Simulation summary

We ran detailed balance with unit sticking on RPBE//rev-vdW-DF2 on AlH<sub>2</sub>(N(CH<sub>3</sub>)<sub>2</sub>)/Al<sub>3</sub>Ti(110) (Al-terminated) (remark: the same calculation in rev-vdW-DF2 missed its lab check on binding energies; some starts fell apart, so it may be short-lived) and found that its log10 of the desorption rate constant in s⁻¹ (200 °C) is 3.6, its log10 of the desorption rate constant in s⁻¹ (300 °C) is 6.1 and its log10 of the desorption rate constant in s⁻¹ (400 °C) is 7.8. When (Y, Al) co-substituted perovskite SrTiO<sub>3</sub> (3 Y on Sr sites and 3 Al on Ti sites per 8 formula units) (one quasi-random cell, stress-free, space group P1) is calculated with r2SCAN+rVV10 (remark: not checked against measurements), the mean bond length of Al is 1.915 Å, the shortest bond of Al is 1.897 Å, the effective coordination number of Al is 6, the largest displacement of Al from its ideal site is 0.03 Å and the largest displacement of O from its ideal site is 0.57 Å. When an O atom (bonded to 2 Ga and 1 Zn; 3.91 Å from the defect) at an O vacancy holding one H (charge -1; as H on metal; the missing O was bonded to 1 Ga and 3 Zn; nearest metals Ga at 1.7 Å, Zn at 1.8 Å, Zn at 2.1 Å, Ga at 3.7 Å and In at 3.7 Å) in reduced-density amorphous InGaZnO<sub>4</sub> (ρ = 4.75 g cm⁻³) is calculated with r2SCAN (remark: not checked against measurements; a learned potential made the glass; it may ionize in a larger cell; metals trap two of the electrons, and in HSE06 such forms are almost never as stable as charge +1; without the cell's charged background, about 0.2 eV higher per unit of positive charge; with the core hole its sign may differ), the initial-state O 1s binding-energy shift (relative to its element's mean in the defect-free film) is -0.15 eV and the initial-state O 1s binding-energy shift (relative to the same atom without the defect) is 0.12 eV. We ran r2SCAN+rVV10 on one N2 molecule on free-standing pristine monolayer 1H-MoS2 (in its physisorption well) and found that its computed gap between the filled and empty levels at Γ (in a periodic sheet of 81 atoms) is 1.78 eV. We ran r2SCAN on r2SCAN+rVV10 geometries on an N atom (bonded to 2 H and N, and to Si of the surface) of intact adsorbed N2H4 on pristine NiSi(010) in the Pnma setting with b as the smallest lattice parameter (coverage 0.89 per nm²) (remark: the thin slab distorts; the surface is metastable, as it has a lower form; at best metastable, as a reacted form is lower) and found that its Bader charge of N (ground state) is -1.09 e, its Bader charge of N (with the core hole, counting its charge) is -1.14 e and its adsorbate's gain of Bader electrons with the core hole (which overstates the charge transfer) is 0.45. We ran rev-vdW-DF2//r2SCAN+rVV10 on the reaction N-H* + Hf(NMe2)4 → N-Hf(NMe2)3* + HNMe2 (first ligand exchange) on GaN(10-10), with one NH2 on each top Ga and one H on each top N (0.99 nm² cell) (remark: r2SCAN+rVV10 missed its lab check on barriers) and found that its activation barrier (from the adsorbed state) is 0.69 eV, its transition-state energy (relative to the separated reactants) is -0.19 eV, its reverse barrier (from the adsorbed products) is 0.51 eV and its overall barrier (largest rise from any state to a later one, desorption included) is 0.69 eV. When the gas-phase proton-transfer reaction SiHCl<sub>3</sub> + HI → SiHCl<sub>2</sub>I + HCl is calculated with ωB97X-D3(BJ), the reaction entropy at 298 K and 1 bar is 9.2 J/(mol K) and the zero-point contribution to the reaction enthalpy is 1.4 kJ/mol. When an isolated system of one neutral neon atom and one neutral arsenic atom (lowest electronic state found, classical scattering by the repulsive part of the potential, by centre-of-mass energy) is calculated with scalar-relativistic MP2 (remark: not checked against measurements), the momentum-transfer cross section (at 100 eV) is 2.74 Å², the momentum-transfer cross section (at 300 eV) is 1.65 Å², the momentum-transfer cross section (at 1000 eV) is 0.788 Å² and the momentum-transfer cross section (at 3000 eV) is 0.357 Å². We ran PBEsol (partly with r2SCAN force constants) + T-matrix and Boltzmann transport on Mg on Zn's site in wurtzite ZnO (space group P63mc) (neutral, 1e20 defects/cm³, 300 K, relaxation-time approximation) (remark: the same calculation in r2SCAN missed its lab check) and found that its phonon frequency (below which 50% of the heat is carried) is 2.0 THz and its phonon mean free path (below which 50% of the heat is carried) is 150 nm. We ran HSE06-D3(BJ)//r2SCAN+rVV10 with a CCSD(T) cluster correction on the etch step (*N)2(*NH)Sn(NH2) + HF(g) + H2O(g) → (*N)2(*NH)SnF + H2O(g) + NH3(g) (HF replacing NH2, with H2O as the proton's relay; Sn in place of the reacting Si atom) on β-Si3N4(0001) with 6.0 NH2 and 6.0 NH per nm² (1.50 nm² cell) (remark: not checked against measurements) and found that its co-adsorption energy of both molecules before reaction (negative if bound) is -1.21 eV, its reaction energy (from the separated reactants to the separated products) is -0.53 eV, its reaction energy (from the separated reactants to the adsorbed products, before desorption) is -1.39 eV and its desorption energy of both gaseous products is 0.86 eV. We ran r2SCAN on a Zn atom (with a share of the trapped electrons; neighbours O at 1.97, 2.03 and 2.11 Å; nearest metal In at 2.73 Å; 2.41 Å from the defect) at interstitial H (charge -1; as a hydroxyl; nearest metals Zn at 2.4 Å, Zn at 2.5 Å, In at 2.5 Å, In at 2.6 Å and In at 2.7 Å) in amorphous In-Zn oxide (In:Zn = 1:1) (remark: such values missed their lab check; a learned potential made the glass; it may ionize in a larger cell; metals trap two of the electrons, and in HSE06 such forms are almost never as stable as charge +1; includes a lasting rearrangement of the glass) and found that its quadrupole coupling C_Q of ⁶⁷Zn is 10.3 MHz and its field-gradient asymmetry η is 0.54. We ran rev-vdW-DF2 on SiH(CH<sub>3</sub>)<sub>3</sub>* → Si(CH<sub>3</sub>)<sub>3</sub>* + H* on Ir(111) precovered with 11.6 F/nm² (1.03 nm² cell) (remark: this method missed its lab check on clean surfaces' barriers; an adsorbed state may be short-lived) and found that its activation barrier from the adsorbed reactant is 0.13 eV. We ran PBEsol ΔSCF on r2SCAN+rVV10 geometries on an O atom (bonded to H and C) of gaseous ethanol (EtOH) (isolated molecule) and found that its core-level O 1s binding energy (from the vacuum level, calibrated to one measured line) is 538.83 eV and its core-level O 1s binding-energy shift (relative to O bonded to 2 H in gaseous H2O) is -1.07 eV. We ran HSE06 on H interstitial near SiO<sub>2</sub> on polar-face 4H-SiC (2.4 Å into the 4H-SiC from interface 2, the C face, (000-1), of 4H-SiC against SiO2, bonded to 1 C + 1 Si at charge +1, bonded to 1 C at charge -1) (remark: one site in one model; this method missed its lab check; includes rebonding) and found that its mass-weighted displacement ΔQ between the charge states (+1/0) is 4.7 amu^½ Å. We ran HSE06 on r2SCAN geometries on an H atom (neighbours Ga at 1.77 Å (which has 4 O), In at 1.83 Å (4 O); nearest O at 2.29 and 2.48 Å) at interstitial H (charge -1; as H on metal; nearest metals Ga at 1.8 Å, In at 1.8 Å, Zn at 2.9 Å, In at 3.0 Å and In at 3.3 Å) in amorphous mixed oxide of indium, gallium and zinc in the atomic proportions 3:1:2 (remark: such values missed their lab check, which had only other elements; a learned potential made the glass; usually not the lowest form at this charge) and found that its quadrupole coupling C_Q of ²H is 0.056 MHz and its field-gradient asymmetry η is 0.52. We ran rev-vdW-DF2 on the reaction tmeda* → CH3N(CH3)CH2CHN(CH3)CH3* + H* on Ni-terminated δ-Ni2Si(100) (axes b < a < c) (tmeda: tetramethylethylenediamine) (remark: not checked against measurements) and found that its reaction energy (each species adsorbed separately) is 0.39 eV. We ran r2SCAN-D4//ωB97X-D3(BJ) on gaseous BMe3(PH3) (name: trimethyl(phosphine)boron) (remark: not checked against measurements; the ion is at best metastable) and found that its anion vertical detachment energy (the anion is in loosely held pieces) is 2.15 eV. We ran ωB97X-D3(BJ) on gaseous TeH(CF3)⁺ (doublet, cation of: hydrido(trifluoromethyl)tellurium) and found that its Te-H distance is 1.658 Å, its Te-C distance is 2.231 Å and its C-Te-H angle is 91 degrees. We ran PBE0-D3(BJ)//ωB97X-D3(BJ) on gaseous SnMe3(OSiH3) (name: trimethyl(siloxo)tin) (remark: not checked against measurements; the ion is at best metastable) and found that its anion vertical detachment energy is 1.70 eV. We ran rev-vdW-DF2//r2SCAN+rVV10 on InCl<sub>3</sub> on amorphous HfO<sub>2</sub> with 6.7 OH/nm² (coverage 0.84 per nm², intact) (remark: not checked against measurements; one small patch, and a learned potential made the glass; counts from the monomer, though the vapour can be largely dimers) and found that its adsorption energy (negative if bound) is -1.95 eV. When Al(CH3CH(CH2)CH3)Cp adsorbed on Al-terminated Al3Ta(110) is calculated with rev-vdW-DF2 (remark: this method missed its lab check), the formation energy (against Al(s), CH4(g) and H2(g)) is 7.20 eV. When a substrate-free film of 7 cation layers cut parallel to (0001) from a wurtzite-type AlN crystal (P63mc) (bare) is calculated with r2SCAN+rVV10 (remark: not checked against measurements; includes the effect of the field from its faces' net charge; it may have no barrier to the lower form; only metastable), the excess stress per face along the cell's 3.10 Å edge (positive if tensile) is -4.14 N/m, the excess stress per face perpendicular to the cell's 3.10 Å edge (positive if tensile) is -4.14 N/m and the magnitude of the shear excess stress per face along the cell's 3.10 Å edge is 0.00 N/m. We ran r2SCAN-D4/SMD//B3LYP-D4 on the aqueous cleavage of the Sn-O bond of Sn(OH)3-OZn(OH)(H2O)2 (a cluster model of an oxide of In, Ga, Zn or Sn, such as IGZO or ITO) by HCl (3 further explicit waters, etchant at 1 mol/L, its parts already together, a path on which the metal first binds the new group) (remark: this method missed its lab check; the metal has fewer neighbors than in many solids, so may react far more easily than its film; the metal may hold too few waters; ωB97M-V's barriers on metals are below measured ones; forms with a further bridge, which can be much lower, were left out) and found that its Gibbs energy barrier at 25 °C (largest rise from the reactants or any minimum reached first) is 62.1 kJ/mol and its log10 of the Eyring rate per bond in s⁻¹ (25 °C, 1 mol/L of preassociated etchant) is 1.9. When [PtCl(OH)<sub>4</sub>(H<sub>2</sub>O)]⁻ dissolved in water (octahedral, singlet) is calculated with B3LYP-D4/C-PCM with no outer waters, the bond length from Pt to Cl is 2.372 Å, the shortest bond length from Pt to hydroxide is 1.968 Å, the longest bond length from Pt to hydroxide is 2.021 Å and the bond length from Pt to water is 2.116 Å.